Computed values

crystal; system; theory; remark; result
nitrogen vacancy with an added hydrogen atom near the interface of Al2O3 deposited on Al0.25Ga0.75N(0001); 1.5 Å into the Al0.25Ga0.75N from interface 1, the Ga face, (0001), of Al0.25Ga0.75N against Al2O3; HISS; "one site in one model; includes a wider rearrangement of the stack; its depth differs with its charge; not checked against measurements"; "binding energy of H relative to a free H atom (positive if bound), charge state -1 before and after binding 2.22 eV; binding energy of H relative to a free H atom (positive if bound), charge state -2 before and after binding 2.91 eV; energy cost of removing the bound H as a free atom with E_F at the conduction band edge of Al0.25Ga0.75N 2.62 eV"
missing O atom with N added, near the boundary of amorphous HfO2 on amorphous In2O3; 2.0 Å into the amorphous HfO2 from interface 1; r2SCAN; "one site in one model; a lower state of another sort isn't counted; a lower structure may be missing; the passivant doesn't stay bonded at the defect; includes a wider rearrangement of the stack; not checked against measurements"; dissociation energy for release of a free N atom, E_F = E_VBM of a-In2O3 5.44 eV
H-covered 3C-SiC(001)-2×1; neutral N atom on Si's site, 1.52 nm² cell; r2SCAN+rVV10; the dopant has lost some of that site's bonds; mean N–host bond distance at a ninth-layer site 1.58 Å
noncrystalline SiO2 with a mixed termination of Me3SiO (2.1 per nm²) and OH (2.1 per nm²); etch step (*O)3Si(OSi(CH3)3) + HF(g) + H2O(g) → (*O)2SiF(OSi(CH3)3) + *OH + H2O(g) (HF breaking the Si-O back bond, with H2O as the proton's relay), at the Si that starts bonded to O at 1.59, O at 1.61, O at 1.65 and O at 1.65 Å, whose 1.61 Å bond breaks, 1.45 nm² cell; HSE06-D3(BJ)//r2SCAN+rVV10 with a ωB97M-V cluster correction; "r2SCAN+rVV10 missed its lab check on barriers; a better way to the gas may need less; one patch of a glass that a learned potential made; one site of one small amorphous model; the saddle covers only part of the step"; overall energy barrier (largest increase from any state to a subsequent one, including desorption) 1.07 eV
thermal ALD of Ni2Al3 on Al-terminated Ni2Al3(10-11) from Ni(dmap)2, then AlH(CH3)2; doses: 10 Pa for 2 s then 100 Pa for 10 s, with 5 s purges, dmap: 1-dimethylamino-2-propoxide; a mean-field microkinetic model on RPBE//rev-vdW-DF2 (worse than guessing on published processes); "this model missed its lab check; growth from the precursor alone may be false; the precursor already loosens a ligand as it lands; the model has no sink for the precursor's carbon, so any that stays limits growth; saturation is unsure, as dense layers rebuild the surface; the cycles deposit an excess of the co-reactant's metal, off the film's composition, with solid Al2O3 favoured; the co-reactant alone keeps depositing its own metal; not yet steady"; "net Al deposition per ALD cycle at 200 °C 10000 atoms/nm²; net Ni deposition per ALD cycle at 200 °C 2.3 atoms/nm²"
Si(100)-(2×1), with one NH2 and one H on each dimer, and every NH2 on the same side of the row; "surface N atom (bonded to 2 H and Si, and to Ga of the adsorbate; donating an H bond to N; 0.1 Å below the adsorbate-free surface's top heavy atom) beside intact adsorbed GaEt3, coverage 0.85 per nm²"; HSE06 ΔSCF on r2SCAN+rVV10 geometries; its lab check passed, but had no case like this; E_B(N 1s) (adsorbate-free surface E_vac = 0, calibrated to one experimental line) 402.97 eV
baddeleyite-type hafnium oxide; complex formed by Nb at the Hf position and La at the Hf position, charge +1, spin 1/2, about C1 symmetry, nucleus: O with 2 Hf at 2.04 to 2.09 Å, 1 O at 2.09 Å and 1 La at 2.35 Å, 2.09 Å from the atom with the most spin; r2SCAN on HSE06 geometries; -; "¹⁷O quadrupolar coupling constant C_Q -7.00 MHz; net spin within the atom's Voronoi cell 0.444 electrons"
amorphous oxide of In and Zn in the atomic ratio 1:2; "O atom (of a hydroxyl; neighbours Zn at 1.99 Å (which has 4 O), Zn at 2.00 Å (4 O), Zn at 2.15 Å (4 O); H at 0.987 Å; 0.99 Å from the defect) at interstitial H (charge +1; as a hydroxyl; nearest metals Zn at 2.3 Å, Zn at 2.5 Å, Zn at 2.5 Å, In at 2.6 Å and Zn at 2.7 Å), 1 eV broadening, energy scale calibrated to ZnO's measured peak"; r2SCAN with half a core hole; "such values missed their lab check; a learned potential made the glass"; "E_onset (O K-edge, σ = 0.25 Mb) 533.67 eV; O K-edge XAS centroid (528–548 eV) 540.36 eV; oxygen K-edge absorption peak energy (1st of 3 peaks) 535.9 eV; O K-edge XAS peak position (peak 2 of 3) 541.3 eV; O K-edge absorption peak energy (3rd of 3 peaks) 545.5 eV"
cubic zinc telluride; complex formed by P at the Te position and Al at the Zn position, charge 0, C3v symmetry, local vibrational mode: the 3rd highest of 6 found about its light atoms, 2-fold degenerate; RPBE at r2SCAN's lattice; "the defect has a further local mode, which wasn't calculated; further local modes may be missing"; harmonic frequency calculated in the 64-atom host supercell with one k-point 279 1/cm
fluorinated (110) surface of rutile GeO2, with terminal and bridging F at 5.6 and 5.6 nm⁻² respectively; etch step *GeF + *O + HF(g) + HF(g) → *GeF-F + *O-H + HF(g) (HF splitting its H-F bond over GeF and O, with a second HF as the proton's relay), 1.07 nm² cell; r2SCAN+rVV10; "other bonds change too; sensitive to the slab's thickness"; change in surface-normal dipole per cell at the TS vs. the pre-reaction surface (outward positive) 0.20 e Å
polar Pca2_1 ZrO2(001) slab between the B faces of two ZrB2(0001) electrodes shorted together; 8 cation planes thick, AlB2-type ZrB2 strained to fit the film, abrupt single-domain model, polarization counted from cubic fluorite; PBEsol on r2SCAN+rVV10 geometries; not checked against measurements; normal component of the electric field within the film (negative if directed against the polarisation) 2.7 MV/cm
Ge(001) 2×1 surface without co-adsorbates; "reaction SiH2CH3* → SiH(CH3)* + H* (decomposition of an adsorbed fragment; the group's H moves to a surface Ge atom that is bonded to its site, and its Si atom bonds to a surface Ge atom that is bonded to its site) at neighbouring atoms of two dimers in one row (Ge-SiH2CH3 and Ge-H), 2.56 nm² cell"; r2SCAN+rVV10; "a state with two lone dangling bonds may have a lower, spin-polarized form; the reference surface relaxed to a lower form"; "bond distance of the new H-Ge bond in the product state 1.55 Å; bond distance of the new Si-Ge bond in the product state 2.39 Å"
a Ge dangling bond (backed by two Si and one Ge) near the interface of SiO2 on relaxed Si0.5Ge0.5(001); 1.4 Å into the Si0.5Ge0.5 from interface 1, total charge +1, reaction: Ge-H + H on an anion → bare Ge + H2; r2SCAN; "one path at one site in one model; the same calculation in HSE06 missed its lab check"; "transition-state energy relative to an isolated neutral dangling bond, gas-phase H2 and a hole at the valence-band maximum of Si0.5Ge0.5 0.74 eV; E_FS relative to isolated DB⁰ + H2(g) + h⁺ at the Si0.5Ge0.5 VBM 0.33 eV"
bare rutile SnO2(110); ordered monolayer of the carboxylic acid C12H24O3 (R-COOH → RCOO* + H*, R = 11-hydroxyundecyl, H* on a surface anion), 2.33 molecules per nm², 1 per cell; rev-vdW-DF2; sensitive to the slab's thickness; "number of gauche defects in the tails 0 per cell; average number of molecule–surface bonds 2 per molecule; average O–Sn bond length (molecule–surface) 2.17 Å"
amorphous oxide with a metal composition of In:Ga:Zn = 2:1:3; "O atom (neighbours In at 2.13 Å (which has 5 O), In at 2.16 Å (5 O), In at 2.23 Å (6 O), In at 2.27 Å (6 O); 2.84 Å from the defect) at an O vacancy (charge 0; the missing O was bonded to 1 In, 1 Ga and 1 Zn; nearest metals Ga at 1.7 Å, Zn at 1.7 Å, In at 2.2 Å, In at 3.0 Å and Zn at 3.3 Å), 1 eV broadening, energy scale calibrated to ZnO's measured peak"; r2SCAN with a full core hole; "not checked against measurements; a learned potential made the glass"; "σ_peak (O K-edge absorption, 1st of 2 peaks) 0.87 Mb; cross section at the 2nd of 2 maxima in the O K-edge NEXAFS 1.05 Mb"
Mg on Ga's site with added H near the interface of amorphous HfO2 on amorphous InGaZnO4; 3.1 Å into the amorphous InGaZnO4 from interface 1; HSE06; "one site in one model; its depth differs with its charge; not checked against measurements"; reaction energy of passivation with H2 as the atomic reservoir, E_F at midgap of amorphous InGaZnO4 (negative if exothermic) -2.40 eV
an extra Ag atom in hydrogenated amorphous silicon carbonitride (SiCN:H) with 39% H; charge +1, mean over cells; DD-PBE0 on r2SCAN geometries; "not checked against measurements; the glass is a bond-switching model"; barrier for 10 Å migration out of its deepest site 1.13 eV
a-InGaZnO4 (low density, 5.53 g/cc); "O atom (bonded to 1 In and 2 Ga; 3.09 Å from the defect) (the lower in coupling of 2 such) at an O vacancy with one H 2.7 Å away (charge -1; as H on metal; the missing O was bonded to 1 Ga and 2 Zn; the metals nearest to the vacant site are Ga at 1.4 Å, Zn at 1.8 Å, Ga at 2.9 Å, Zn at 3.4 Å and Ga at 3.7 Å)"; HSE06 on r2SCAN geometries; "such values missed their lab check; a learned potential made the glass; metals trap two of the electrons, and in HSE06 such forms are almost never as stable as charge +1"; oxygen-17 quadrupolar coupling C_Q 5.41 MHz
short-circuited Cu(001)/PbTiO3(001)/Cu(001) capacitor with a tetragonal P4mm film; 16 cation planes thick, ending in TiO2 below and PbO above, fcc Cu strained to fit the film, abrupt single-domain model, polarized toward the top interface, reached by spontaneous reversal from the opposite polarity, planes counted from the interface that the polarization points away from; r2SCAN+rVV10; "not checked against measurements; the electrode is strained by up to 8.7%"; "cation–anion polar displacement along the film normal in cation plane 13 0.29 Å; cation–anion polar displacement along the film normal in cation plane 14 0.39 Å; cation–anion polar displacement along the film normal in cation plane 15 0.30 Å; cation–anion polar displacement along the film normal in cation plane 16 0.36 Å"
rhombohedral lanthanum aluminate; P at the La position; HSE06; -; "closest phosphorus–oxygen distance, charge state +2 1.50 Å; displacement of P from the lattice site in charge state +2 1.04 Å; closest phosphorus–oxygen distance, charge state 0 1.67 Å; displacement of P from the lattice site in charge state 0 0.90 Å"
pristine NiAl(110); ordered monolayer of the phosphonic acid C8H19O3P (R-PO(OH)2 → RPO3H* + ½ H2, R = octyl), 3.46 molecules per nm², 2 per cell; rev-vdW-DF2; "this kind of calculation missed its lab check; such changes were mostly too negative"; overlayer-induced change in work function ΔW -1.68 eV
a single F adatom on W(100); -; PBEsol; not checked against measurements; atomic adsorption energy with respect to the isolated atom (negative means binding) -5.806 eV
Mn substituting for Co at the coincidence interface of Si-terminated CoSi2(111) with Si-terminated 3C-SiC(111); one solute atom per 1.10 nm², matched at 9:13 surface cells, rotated by 13.9°, SiC strained by 1.5% and 1.5%; RPBE; "the same calculation in r2SCAN missed its lab check; an idealized interface, with no sites tried inside the SiC; includes a transfer of charge that parted faces wouldn't have"; effect of solute on work of separation, per solute atom, Rice-Wang (positive = cohesion-enhancing, negative = embrittling), SiC-side fracture surface carrying the solute 0.65 eV
WS2, 6 layers, stacking AbA BcB AbA BcB CaC BcB; sites lettered from the bottom, anions in capitals; rev-vdW-DF2; not checked against measurements; computed band gap 1.04 eV